Simulation summary

compound  case  functional  remark  calculated band gap (counting any defect levels) [eV]
La-substituted AlN in the layered hexagonal phase, kept flat, with La at 8.33% cation-site occupancy  cell and ions relaxed to zero stress, single Al<sub>44</sub>La<sub>4</sub>N<sub>48</sub> SQS cell  LDA  the same calculation in HSE06 missed its lab check  2.50